Q: What does PBEsol give for monoclinic Pb$_{3}$STe$_{2}$ (No. 12)?
A: The lattice constant a is 7.666 Å, the lattice constant b is 4.426 Å, the c-axis length is 10.83 Å, the ρ$_{calc}$ is 8.214 g cm⁻³, the ⟨d$_{NN}$⟩ is 3.094 Å and the mean Te–neighbor distance (6 nearest neighbors) is 3.203 Å.

Task: estimate the r2SCAN result for trigonal La$_{3}$CoAl$_{3}$Sn$_{2}$ (No. 157).
Answer: lattice constant a 7.498 Å and c-axis length 4.504 Å

Task: estimate the r2SCAN+D3(BJ) result for an Ir dopant on a Sb site (5-fold site) in monoclinic Sb$_{2}$AsS$_{2}$ (No. 12) (1 in every 12 substituted).
Answer: lattice constant a 10.93 Å, lattice constant b 3.901 Å, c-axis length 12.45 Å, mean dopant–neighbour distance over the 5 closest atoms 2.350 Å and relative change in mean atomic volume -1.603 %

Q: What does r2SCAN give for orthorhombic InSn (No. 59)?
A: The lattice constant a is 3.464 Å, the lattice constant b is 4.477 Å, the c-axis length is 6.931 Å, the ρ$_{calc}$ is 7.216 g cm⁻³, the ⟨d$_{NN}$⟩ is 3.305 Å and the min. internuclear distance is 3.302 Å.

Q: What does r2SCAN give for a Mn dopant on a vanadium site in hexagonal CaVB$_{4}$ (No. 191) (1 in every 4 substituted)?
A: The lattice constant a is 3.035 Å, the c-axis length is 7.208 Å, the mean dopant–neighbour distance over the 12 closest atoms is 2.308 Å and the relative change in mean atomic volume is -0.903 %.

Q: What does r2SCAN give for N substituting for O (site 1 of 6) in CoI2O6 (P21) (1 in 24)?
A: The lattice constant a is 5.504 Å, the lattice constant b is 5.122 Å, the c-axis length is 9.384 Å, the mean dopant–neighbour distance over the 2 closest atoms is 1.869 Å and the relative change in mean atomic volume is -0.123 %.

Task: estimate the r2SCAN result for orthorhombic ordered Sn$_{0.6}$Ge$_{0.4}$ (No. 22).
Answer: lattice constant a 6.214 Å, lattice constant b 6.215 Å and c-axis length 31.16 Å

Task: estimate the r2SCAN result for Mg substituting for S (site 1 of 3) in Cu2C3S3 (P-1) (1 in 12).
Answer: lattice constant a 3.881 Å, lattice constant b 8.230 Å, c-axis length 8.379 Å, mean shortest interatomic distance from the doping site 2.142 Å and relative change in mean atomic volume 0.717 %